Computed values

CrMoN2 [P-3m1], biaxially strained by +1% in the (0001) plane by DFT-PBEsol => density of electronic states g(E) within roughly 0.2 eV on either side of the Fermi level 0.666 states/eV per atom, average electron speed at the Fermi level 4.384 10⁵ m/s, total energy per atom referenced to zero strain 3.791 meV atom⁻¹, avg. in-plane stress (+ = tension) 6.817 GPa
Ba2BiTaS6 [Fm-3m] by HSE06@PBE => calculated energy gap 2.1 eV
CdZn2S3 [P3m1], biaxially strained by +1.6% in the (0001) plane by DFT-PBEsol => hole conductivity effective mass (directional harmonic mean) 0.437 m_e, total energy per atom referenced to zero strain 3.783 meV atom⁻¹, avg. in-plane stress (+ = tension) 1.948 GPa
EuCdZnP2 [P3m1] by DFT-PBEsol => volume 21 Å³ per atom
RbKAu6S4 [Cm] by DFT-PBE => volume 29 Å³ per atom
IrCu5 [R-3m], pressure: 6 GPa by r2SCAN+rVV10 => density of electronic states g(E) within roughly 0.2 eV on either side of the Fermi level 0.551 states/eV per atom
SnSi2 [P3m1], biaxially strained by -3.6% in the (0001) plane by DFT-PBE => volume 24 Å³ per atom
ZrTa4C5 [R-3m], biaxially strained by +3% in the (0001) plane by PET-OMAD-S (machine-learned potential) => total energy per atom referenced to zero strain 28.33 meV atom⁻¹, avg. in-plane stress (+ = tension) 13.52 GPa
AuAg8In2Sb [Amm2] by DFT-PBEsol => volume 18 Å³ per atom
Ca3Mg3N4 [P2/m] by DFT-PBEsol (remark: doubtful: it includes the strain energy of another functional's geometry) => formation enthalpy -0.8 eV/atom
θ-aluminum(III) oxide, +3% (001) biaxial strain, out-of-plane dimension fixed by rigid-ion Morse (force field) => frequency of the lowest Γ-point optical mode (negative values denote imaginary frequencies) 175.4 cm-1
ZrTiSi2 [Pmn2_1] by PET-MAD-S 1.6 (machine-learned potential) => polycrystalline shear modulus in the Voigt-Reuss-Hill approximation 91.09 GPa, polycrystalline Young's modulus (Hill) 222.3 GPa, Hill-averaged Poisson ratio 0.220, longitudinal sound speed in the polycrystalline material 7.138 km/s, aggregate shear-wave velocity VS 4.276 km/s, Debye temperature derived from elastic moduli 555.9 K
NiAl3 (nickel trialuminide) [R-3m], biaxially strained by +1.5% in the (0001) plane by EAM (force field) => volume 14 Å³ per atom
Ag5CuSn2 [Pm], -2% uniaxial deformation along [010] by DFT-PBEsol => density of electronic states g(E) within roughly 0.4 eV on either side of the Fermi level 0.257 states/eV per atom, total energy per atom referenced to zero strain 2.066 meV atom⁻¹, tension-positive uniaxial stress -2.037 GPa
TaWTe8 [P422], -1.5% uniaxial strain along [001], other dimensions held by DFT (r2SCAN) => density of electronic states g(E) within roughly 0.2 eV on either side of the Fermi level 0.321 states/eV per atom
MgAl2 [Cmcm] by DFT-PBE => volume 18 Å³ per atom